vdW-DF-C09 gives RuIrNi₃Al₅ in Cm, no. 8 a density of states N(E) averaged over approximately E_F ± 0.2 eV of 0.506 states/eV per atom. RS-DDH gives BaGa2GeO6 in R-3 (R-3 order with 67% unlike pairs) a calculated E_gap of 6.30 eV.